GGA-PBEsol gives MoRuCu (space group I4mm) a softest optical mode frequency at q = 0 (negative if unstable) of 171.4 cm^-1.
GGA-PBEsol predicts that BeCdSe2 (space group P-4m2) has a softest optical mode frequency at q = 0 (negative if unstable) of 75.05 cm^-1, an average high-frequency dielectric constant of 7.010, a n∞ (orientational average) of 2.648 and a birefringence (ne − no) of 0.063.
HSE predicts that zircon scandium vanadate (external pressure of 8 GPa) has a softest optical mode frequency at q = 0 (negative if unstable) of 75.93 cm^-1.
GGA-PBEsol predicts that B2NAs (space group P-4m2) (uniaxially strained by -1.6% along [001]) has a softest optical mode frequency at q = 0 (negative if unstable) of 301.9 cm^-1.
r²SCAN predicts that Cd2HgSTe2 (space group P3m1) has a softest optical mode frequency at q = 0 (negative if unstable) of 20.10 cm^-1, a Tr(κL)/3 at 300 K of 1.290 W/m·K and a κL,c(300 K) of 1.101 W/m·K.
PET-MAD-S 1.6 (machine-learned potential) predicts that Nb4AuAlC2 (space group P-6m2) has a softest optical mode frequency at q = 0 (negative if unstable) of 68.63 cm^-1.
GGA-PBEsol predicts that NbGa (space group Cmcm) (-1.5% biaxial strain parallel to (010)) has a softest optical mode frequency at q = 0 (negative if unstable) of 90.44 cm^-1.
optB88-vdW predicts that Ti3Te2Se (space group R32) (in the Zr3Te2Se lattice) has a softest optical mode frequency at q = 0 (negative if unstable) of 37.67 cm^-1.
vdW-DF-C09 gives AgAl2AsSe2 (space group I-4m2) a softest optical mode frequency at q = 0 (negative if unstable) of 39.78 cm^-1.
GGA-PBEsol predicts that InGaAl4P2As4 (space group Cm) (+1% biaxial strain parallel to (100)) has a softest optical mode frequency at q = 0 (negative if unstable) of 64.81 cm^-1, an average high-frequency dielectric constant of 10.26 and a n∞ (orientational average) of 3.203.
rVV10 predicts that Zr2TiSe6 (space group C2/m) has a softest optical mode frequency at q = 0 (negative if unstable) of -73.62 cm^-1.
EAM (force field) gives CoAuCu (space group P3m1) (+3% biaxial strain parallel to (11-20)) a softest optical mode frequency at q = 0 (negative if unstable) of 60.20 cm^-1.